Within TASK, Cd substituting for Al in YAlN2 (P-4m2) (1 in 8) is found to have a calculated widest gap in the density of states around EF of 2.101 eV and a calculated E_gap (HOMO-LUMO) of 0.000 eV.

Au₆CuInSn₈ (P3̄m1) was studied in GGA-PBEsol (remark: doubtful), where its near-Fermi-level density of states (DOS, window half-width ≈ 0.4 eV) equals 0.358 states/eV per atom.

Within r²SCAN, the (100) CaTl₂I₄ surface (C2/m) (13.0 Å thick layer) (remark: doubtful: it includes the strain energy of another functional's geometry) is found to have a surface energy γ of 0.07 J/m^2.

Zr3N (P-31c) was studied in GGA-PBEsol, where its V/N equals 17.8 A^3/atom.

Within HSE, the (112̄0) Zr₄SnC₂Se surface (P6̄m2) (6.8 Å thick layer) is found to have a near-Fermi-level density of states (DOS, window half-width ≈ 0.2 eV) of 0.417 states/eV per atom.

The point defect Fe_Ru[0] in HfRuFeGa (F4̄3m) (32-atom host supercell, chemical potentials taken from the elemental phases) was studied in PET-OMat-S (machine-learned potential), where its E_f equals 0.65 eV.

Hf₂GaC (R3̄m) was studied in r²SCAN, where its calculated energy gap equals 0.00 eV.

Within HSE, the point defect Li_Ti in r-TiAl₂ (1/8 substitution) is found to have a near-Fermi-level density of states (DOS, window half-width ≈ 0.4 eV) of 0.313 states/eV per atom.

The point defect v_Tl[0] (site 1 of 3) in Sr₅Tl₃ (Fmmm) (supercell size: 32 atoms, chemical potential limit: Tl-rich) was studied in PET-MAD-S 1.6 (machine-learned potential), where its E_f equals 1.39 eV.

Within GGA-PBEsol, the point defect v_Mg[0] (6-fold site) in Ca₃Mg₇Zn₂ (C2/m) (36-atom host supercell, chemical potentials taken from the elemental phases) is found to have an E_f of 1.05 eV.

The (100) surface of ScAlGe (P4/nmm) (7.7 Å film) was studied in DFT-LDA (remark: doubtful: it includes the strain energy of another functional's geometry), where its surface energy γ equals 1.41 J/m^2.

Within HISS, the (11-20) surface of BaReF6 (R-3m) (3.7 Å film) is found to have an E_vac − E_CBM of 2.48 eV.

Within r2SCAN+SOC, the point defect Ti_Hf[0] (next to 2 C and 4 N) in TiHfCN (Pmm2) (32-atom host supercell, chemical potentials taken from the elemental phases) (remark: doubtful: it includes the strain energy of another functional's geometry) is found to have an E_f of 0.26 eV.

the (110) TaWN₂ surface (Cmc2₁) (8.1 Å thick layer) was studied in BEEF-vdW, where its work function equals 4.15 eV.

Y₄CuZn₂Ga (R3̄m) was studied in r²SCAN, where its near-Fermi-level density of states (DOS, window half-width ≈ 0.4 eV) equals 0.734 states/eV per atom.

Within HSE, a neutral Zn-on-Cd antisite (site 2 of 2) in Cd2ZnS3 (Pmn21) (24-atom cell) is found to have a calculated widest gap in the density of states around EF of 2.182 eV and a calculated E_gap (HOMO-LUMO) of 2.182 eV.

Within rev-vdW-DF2, the point defect Mo_Ta[0] (site 1 of 2) in Ta₂WMoS₈ (P3m1) (48-atom host supercell, chemical potentials taken from the elemental phases) (remark: doubtful: it includes the strain energy of another functional's geometry) is found to have an E_f of 0.53 eV.

The point defect Te_Br in Sr₂H₂BrI (P4mm) (1/4 substitution) was studied in DFT-LDA, where its total spin moment ms of the cell equals 0.926 μ_B and its maximum local spin moment equals 0.260 μ_B.

Within GGA-PBEsol, the point defect Bi_Se (site 3 of 4) in MgCd₅Se₄Te₂ (P3m1) (1/12 substitution) (remark: doubtful) is found to have a total spin moment ms of the cell of 0.283 μ_B and a maximum local spin moment of 0.062 μ_B.

The point defect Br_O (site 1 of 2) in ScAlO₃ perovskite (1/24 substitution) was studied in SOGGA11, where its total spin moment ms of the cell equals 1 μ_B.

The (11-20) surface of Sc4NiCu2Ga (R-3m) (11.4 Å film) was studied in r²SCAN, where its average nearest-neighbor distance equals 2.676 angstrom, its separation of the film's two opposite outermost atomic planes equals 9.367 angstrom and its minimum distance between any two atoms equals 2.519 angstrom.

TaIrRhCo (P1̄) was studied in HSE, where its near-Fermi-level density of states (DOS, window half-width ≈ 0.4 eV) equals 0.321 states/eV per atom.

Within r²SCAN, In substituting for Ta in Ta3Sn (Pm-3n) (1 in 24) is found to have a near-Fermi-level density of states (DOS, window half-width ≈ 0.4 eV) of 0.727 states/eV per atom.

Within HSE12s, the (100) surface of AuPb3 (I-42m) (9.0 Å film) (remark: doubtful: it includes the strain energy of another functional's geometry) is found to have a surface energy γ of 0.49 J/m^2.